{"formula": "SiI4 on bare alpha-Al2O3(0001)", "case": "coverage 0.73 per nm², reacted: split into SiI3 (on Al and O) and I (on Al), 1 I-Si bond opened", "xc": "HSE06-D3//r2SCAN+rVV10", "remark": "not checked against measurements; other products may be lower", "reactive adsorption energy from the gas (negative if exothermic) [eV]": -3.29}
{"formula": "InMe3 adsorbed on amorphous SiO2 with 4.1 Si-CH3 per nm²", "case": "coverage 0.69 per nm², reacted: split into InC2H6 (on O) and CH3 (on Si), 1 In-C bond opened", "xc": "HSE06-D3//r2SCAN+rVV10", "remark": "not checked against measurements; one small patch, and a learned potential made the glass; other products may be lower", "reactive adsorption energy from the gas (negative if exothermic) [eV]": -1.78}
{"formula": "ZnEt2 adsorbed on bare wurtzite ZnO(10-10)", "case": "coverage 0.54 per nm², reacted: split into ZnC2H5 (on O) and C2H5 (on Zn), 1 Zn-C bond opened", "xc": "ωB97M-V//r2SCAN+rVV10", "remark": "not checked against measurements; other products may be lower", "reactive adsorption energy from the gas (negative if exothermic) [eV]": -1.80}
{"formula": "SiH3 on OH/H-terminated Si(100)-(2×1), one of each per dimer, with the OH groups all on one side of the dimer row", "case": "coverage 0.85 per nm², reacted: SiOH4 (with OH from the surface, unbound)", "xc": "HSE06-D3//r2SCAN+rVV10", "remark": "not checked against measurements; other products may be lower", "reactive adsorption energy from the gas (negative if exothermic) [eV]": -1.17}
{"formula": "B2H6 on pristine cubic (bixbyite) Y2O3(111)", "case": "coverage 0.52 per nm², reacted: split into BH4 (on Y) and BH2 (on O), 2 B-H bonds opened", "xc": "rev-vdW-DF2//r2SCAN+rVV10", "remark": "not checked against measurements; other products may be lower", "reactive adsorption energy from the gas (negative if exothermic) [eV]": -2.56}
{"formula": "HCOOH adsorbate on a clean amorphous InGaZnO4 substrate", "case": "coverage 0.86 per nm², reacted: split into CHO2 (on In and Zn) and H (on O), 1 O-H bond opened", "xc": "RPBE-D3//r2SCAN+rVV10", "remark": "not checked against measurements; one small patch, and a learned potential made the glass; other products may be lower", "reactive adsorption energy from the gas (negative if exothermic) [eV]": -1.83}
{"formula": "SiH2(NEt2)2 adsorbed on hydroxylated rutile SnO2(110), with 4.7 terminal OH and 4.7 bridging OH per nm²", "case": "coverage 0.58 per nm², reacted: SiC8H23N2 (with H from the surface, on O)", "xc": "RPBE-D3//r2SCAN+rVV10", "remark": "not checked against measurements; depends on the slab's thickness; other products may be lower", "reactive adsorption energy from the gas (negative if exothermic) [eV]": -0.99}
{"formula": "atomic Cl adsorbed on GaN(0001), with three Cl for every four top Ga atoms", "case": "coverage 0.95 per nm², reacted: on 1 Ga, Cl came loose from the slab, and in the surface 4 Ga-Cl bonds opened and 1 Ga-Cl bond formed", "xc": "RPBE-D3//r2SCAN+rVV10", "remark": "not checked against measurements; the slab has an unscreened polarization field; other products may be lower", "reactive adsorption energy from the gas (negative if exothermic) [eV]": -1.13}
{"formula": "hexafluoroacetylacetone (enol) adsorbed on AlN(0001), with NH2 on three in four of the top Al atoms and NH3 on the rest", "case": "coverage 1.00 per nm², reacted: split into C5HO2F6 (unbound) and H (on N), 1 O-H bond opened", "xc": "HSE06-D3//r2SCAN+rVV10", "remark": "not checked against measurements; the slab has an unscreened polarization field; other products may be lower", "reactive adsorption energy from the gas (negative if exothermic) [eV]": -1.22}
{"formula": "acetic acid adsorbed on bare TiN(111), ending in Ti", "case": "coverage 1.08 per nm², reacted: split into C2H3O2 (on Ti) and H (on Ti), 1 O-H bond opened", "xc": "r2SCAN+rVV10", "remark": "this method missed its lab check; the slab's magnetism is unchecked; the slab's magnetism is probably much exaggerated; other products may be lower", "reactive adsorption energy from the gas (negative if exothermic) [eV]": -5.34}
{"formula": "GaMe3 adsorbed on bare Pt(111)", "case": "coverage 0.94 per nm², reacted: split into GaCH3 (on Pt) and 2 × CH3 (on Pt), 2 Ga-C bonds opened", "xc": "vdW-DF2", "remark": "the same calculation in r2SCAN+rVV10 missed its lab check", "reactive adsorption energy from the gas (negative if exothermic) [eV]": -2.79}
{"formula": "acetone adsorbed on Ru(0001), with a full layer of H in fcc hollows", "case": "coverage 0.99 per nm², reacted: C3H7O (with H from the surface, on Ru)", "xc": "rev-vdW-DF2", "remark": "not checked against measurements; other products may be lower", "reactive adsorption energy from the gas (negative if exothermic) [eV]": -0.82}
{"formula": "AsH3 adsorbed on bare C54-TiSi2(001)", "case": "coverage 0.64 per nm², reacted: split into AsH2 (on Si and Ti) and H (on Si and Ti), 1 As-H bond opened", "xc": "RPBE", "remark": "not checked against measurements; the thin slab distorts; the surface is metastable, as it has a lower form; other products may be lower", "reactive adsorption energy from the gas (negative if exothermic) [eV]": -0.73}
{"formula": "GaMe3 adsorbed on bare Ge(100), with buckled dimers (p(2×2))", "case": "coverage 0.78 per nm², reacted: split into GaC2H6 (on Ge) and CH3 (on Ge), 1 Ga-C bond opened", "xc": "HSE06-D3//r2SCAN+rVV10", "remark": "the same calculation in r2SCAN+rVV10 missed its lab check; other products may be lower", "reactive adsorption energy from the gas (negative if exothermic) [eV]": -2.23}
{"formula": "HCl(ads) on bare β-phase Si3N4(10-10)", "case": "coverage 0.76 per nm², reacted: split into Cl (on Si) and H (on N), 1 Cl-H bond opened", "xc": "RPBE-D3//r2SCAN+rVV10", "remark": "not checked against measurements; other products may be lower", "reactive adsorption energy from the gas (negative if exothermic) [eV]": -3.91}
{"formula": "Hf(NMe2)4 adsorbed on hydroxylated monoclinic HfO2(-111), with 2.3 terminal OH and 2.3 bridging OH per nm²", "case": "coverage 0.76 per nm², reacted: split into HfC6H18N3 (on Hf and O) and C2H7N (with H from the surface, unbound), 1 Hf-N bond opened", "xc": "ωB97M-V//r2SCAN+rVV10", "remark": "not checked against measurements; other products may be lower", "reactive adsorption energy from the gas (negative if exothermic) [eV]": -4.28}